Formula, System, Functional, Remark, Average initial-state O 1s BE shift vs. the same atoms in the defect-free cell [eV]
a-InGaZnO4 (cooling rate 270 K/ps), "10 non-hydroxyl O atoms (those within 4 Å of the defect) at interstitial H (charge -1; as a hydroxyl; nearest metals Ga at 2.6 Å, Zn at 2.6 Å, Ga at 2.7 Å, Zn at 2.7 Å and In at 3.0 Å)", DFT-r2SCAN, "not checked against measurements; a learned potential made the glass; it may ionize in a larger cell; metals trap two of the electrons, and in HSE06 such forms are almost never as stable as charge +1; includes a lasting rearrangement of the glass; without the cell's charged background, about 0.2 eV higher per unit of positive charge", -0.13
amorphous In-Ga oxide (In:Ga = 1:5), "12 O atoms (those within 4 Å of the defect) at an O vacancy holding one H (charge +1; as H on metal; the missing O was bonded to 1 In and 2 Ga; nearest metals Ga at 1.8 Å, In at 2.2 Å, Ga at 2.3 Å, Ga at 3.4 Å and Ga at 3.7 Å)", DFT-r2SCAN, "not checked against measurements; a learned potential made the glass; without the cell's charged background, about 0.2 eV higher per unit of positive charge", 0.08
"In-Ga-Zn oxide (amorphous, 1:1:2 metal atomic ratio)", "10 non-hydroxyl O atoms (those within 4 Å of the defect) at interstitial H (charge -1; as a hydroxyl; nearest metals Ga at 2.5 Å, In at 2.7 Å, Ga at 2.8 Å, In at 3.0 Å and Zn at 3.1 Å)", DFT-r2SCAN, "not checked against measurements; a learned potential made the glass; the structure isn't a minimum in HSE06; metals trap two of the electrons, and in HSE06 such forms are almost never as stable as charge +1; includes a lasting rearrangement of the glass; without the cell's charged background, about 0.2 eV higher per unit of positive charge", 0.14
"In-Ga-Zn oxide (amorphous, 2:1:1 metal atomic ratio)", "10 O atoms (those within 4 Å of the defect) at interstitial H (charge -1; as H on metal; nearest metals In at 1.8 Å, Zn at 2.0 Å, In at 2.8 Å, In at 2.9 Å and Ga at 2.9 Å)", DFT-r2SCAN, "not checked against measurements; a learned potential made the glass; usually not the lowest form at this charge; without the cell's charged background, about 0.2 eV higher per unit of positive charge", -0.20
"In-Ga-Zn oxide (amorphous, 5:1:6 metal atomic ratio)", "12 O atoms (those within 4 Å of the defect) at interstitial H (charge -1; as H on metal; nearest metals Zn at 1.7 Å, Zn at 1.7 Å, Zn at 1.8 Å, In at 2.9 Å and Zn at 3.3 Å)", DFT-r2SCAN, "not checked against measurements; a learned potential made the glass; usually not the lowest form at this charge; includes a lasting rearrangement of the glass; without the cell's charged background, about 0.2 eV higher per unit of positive charge", -0.10
"In-Ga-Zn oxide (amorphous, 4:1:1 metal atomic ratio)", "12 O atoms (those within 4 Å of the defect) at an O vacancy holding one H (charge +1; as H on metal; the missing O was bonded to 4 In; nearest metals In at 2.0 Å, In at 2.3 Å, In at 2.6 Å, In at 2.6 Å and In at 3.5 Å)", DFT-r2SCAN, "not checked against measurements; a learned potential made the glass; without the cell's charged background, about 0.2 eV higher per unit of positive charge", 0.20
amorphous In-Zn-O with In:Zn = 2:1, "12 non-hydroxyl O atoms (those within 4 Å of the defect) at interstitial H (charge +1; as a hydroxyl; nearest metals Zn at 2.3 Å, In at 2.6 Å, In at 2.6 Å, Zn at 2.6 Å and In at 2.9 Å)", DFT-r2SCAN, "not checked against measurements; a learned potential made the glass; without the cell's charged background, about 0.2 eV higher per unit of positive charge", 0.03